SevenNet-l3i5 (machine-learned potential) gives a tin-for-gallium substitution (SnGa) in FeRhCoGa in No. 216 (1 out of 8) a substitution energy E_sub of 0.80 eV.
SevenNet-l3i5 (machine-learned potential) gives an oxygen-for-fluorine substitution (OF) (2-fold site) in LiTl4F5 in No. 87 (1 out of 15) a substitution energy E_sub of 3.06 eV.
r2SCAN+D3(BJ) gives a copper-for-magnesium substitution (Cu_Mg) in MgV2O6 in No. 15 (1 out of 4) a substitution energy E_sub of 5.27 eV.
MACE-MPA-0+D3(BJ) (machine-learned potential) gives an arsenic-for-aluminum substitution (AsAl) in RuAl2 in No. 139 (1 out of 18) a substitution energy E_sub of 1.13 eV.
HSE06 hybrid DFT predicts that a zinc-for-cobalt substitution (ZnCo) in NbCo4Cu in No. 216 (1 out of 16) has a substitution energy E_sub of -0.24 eV.
PET-MAD-S 1.6 (machine-learned potential) predicts that a zirconium-for-yttrium substitution (ZrY) in YScCS in No. 160 (1 out of 13) has a substitution energy E_sub of -0.51 eV.
PBEsol+D3(BJ) gives P substituting for Si (site 1 of 4) in PbSi2C3 in P3m1 (1 in 12) (remark: doubtful: it includes the strain energy of another functional's geometry) a substitution energy E_sub of 1.64 eV.
DFT (PBEsol) predicts that Sc substituting for Ti (10-fold site) in Ti3Co5 in Cmmm (1 in 12) has a substitution energy E_sub of 0.63 eV.
MACE-MPA-0 (machine-learned potential) gives a gallium-for-cobalt substitution (GaCo) (next to 6 Co, 2 Ni and 4 Pd) in Co3PdNi4 in No. 25 (1 out of 12) a substitution energy E_sub of -0.79 eV.
r2SCAN meta-GGA gives a sulfur-for-oxygen substitution (SO) (site 1 of 3) in Sr4Fe4O11 in No. 65 (1 out of 22) (remark: not the ground state) a substitution energy E_sub of 3.39 eV.
DFT (PBEsol) predicts that a lead-for-aluminum substitution (PbAl) (14-fold site) in LuMn4Al8 in No. 12 (1 out of 16) has a substitution energy E_sub of 1.71 eV.
DFT (PBEsol) gives a tantalum-for-titanium substitution (TaTi) in ordered Hf0.5Ti0.5Ge2 in No. 12 (1 out of 6) a substitution energy E_sub of 0.30 eV.
r2SCAN meta-GGA predicts that an aluminum-for-gallium substitution (AlGa) in chalcopyrite CuGaSe2 (1 out of 8) has a substitution energy E_sub of -0.72 eV.
r2SCAN+rVV10 predicts that a hafnium-for-niobium substitution (HfNb) in monoclinic YNbO4 (1 out of 4) (remark: doubtful: it includes the strain energy of another functional's geometry) has a substitution energy E_sub of 0.88 eV.
r2SCAN meta-GGA gives a cobalt-for-nickel substitution (CoNi) (4-fold site) in AuNi5Te8 in No. 119 (1 out of 10) a substitution energy E_sub of 0.66 eV.
HSE06 hybrid DFT gives a molybdenum-for-hafnium substitution (MoHf) in HfPdSn in No. 186 (1 out of 12) a substitution energy E_sub of 3.01 eV.
HSE06 hybrid DFT gives Sb substituting for Sc (15-fold site) in Sc5Si3 in P63/mcm (1 in 20) (remark: doubtful: it includes the strain energy of another functional's geometry) a substitution energy E_sub of 1.91 eV.
r2SCAN meta-GGA predicts that a tellurium-for-sulfur substitution (TeS) in RhSnS in No. 2 (1 out of 12) has a substitution energy E_sub of 0.84 eV.
TM gives Bi substituting for Al in rhombohedral LaAlO3 (1 in 8) (remark: doubtful: it includes the strain energy of another functional's geometry) a substitution energy E_sub of 8.98 eV.
r2SCAN+rVV10 predicts that a zirconium-for-scandium substitution (ZrSc) (next to 1 As, 3 P and 2 S) in Sc6As2P3S in No. 2 (1 out of 18) (remark: doubtful: it includes the strain energy of another functional's geometry) has a substitution energy E_sub of 0.69 eV.
PET-OMAD-S (machine-learned potential) gives a boron-for-carbon substitution (BC) in MgSc2CSb in No. 10 (1 out of 6) a substitution energy E_sub of 0.80 eV.
r2SCAN meta-GGA gives a tin-for-silicon substitution (SnSi) in K2SiAs2 in No. 72 (1 out of 10) a substitution energy E_sub of 0.39 eV.
r2SCAN+SOC predicts that W substituting for Sc (site 2 of 3) in Sc3Se2 in Pnma (1 in 24) (remark: doubtful: it includes the strain energy of another functional's geometry) has a substitution energy E_sub of 3.51 eV.
r2SCAN+D3(BJ)-ATM gives a hafnium-for-strontium substitution (HfSr) (11-fold site) in Sr6PtBi2 in No. 189 (1 out of 18) a substitution energy E_sub of 2.62 eV.
DFT (PBEsol) predicts that a germanium-for-carbon substitution (GeC) (site 2 of 3) in Zr4Ta2C5 in No. 12 (1 out of 15) has a substitution energy E_sub of 2.87 eV.
DFT-LDA gives a zirconium-for-titanium substitution (ZrTi) in Ti2Ni3Si4 in No. 14 (1 out of 8) (remark: doubtful: it includes the strain energy of another functional's geometry) a substitution energy E_sub of -0.35 eV.
HSE06 hybrid DFT gives a hafnium-for-yttrium substitution (HfY) in MgYAg6 in No. 12 (1 out of 4) a substitution energy E_sub of 1.10 eV.
r2SCAN meta-GGA gives an indium-for-gallium substitution (InGa) (next to 1 N) in Ga7AlN5As3 in No. 156 (1 out of 14) a substitution energy E_sub of 1.97 eV.
MS1 predicts that a niobium-for-hafnium substitution (NbHf) in Hf2Zr3Sb3 in No. 193 (1 out of 8) (remark: doubtful: it includes the strain energy of another functional's geometry) has a substitution energy E_sub of 0.29 eV.
r2SCAN+rVV10 gives an iron-for-vanadium substitution (Fe_V) in SrV2O5 in No. 59 (1 out of 8) a substitution energy E_sub of 3.48 eV.
PET-MAD-S 1.6 (machine-learned potential) predicts that Hg substituting for Al (14-fold site) in ScTiCu4Al2 in P4/mmm (1 in 8) has a substitution energy E_sub of 0.83 eV.
TM predicts that a magnesium-for-titanium substitution (MgTi) in Ti3Al in No. 194 (1 out of 18) has a substitution energy E_sub of 0.89 eV.